Calculated properties

AlRu (Pm$\bar{3}$m), kink in a ledge lying along [1$\bar{1}$1] on the (110) surface plane, unreconstructed, from the vicinal (6 5 -2) and (10 7 -2) surfaces with kinks 8.6 and 12.0 Å apart and terraces 8.0 and 8.9 Å wide, mean of its four sorts of kink by r2SCAN+rVV10 on rescaled PBEsol geometries (remark: this method missed its lab check; not converged with the slab's thickness or the k-mesh; run without spin, though a magnetic state lies lower; negative in at least one functional, perhaps from numerical error or the kinks' interaction; may include a rearrangement that the flat terrace's cell can't make) -> kink creation energy 238 meV